PBE gives TiVSi4 [No. 6] a N(E) within ~0.4 eV of EF of 0.498 states/eV per atom.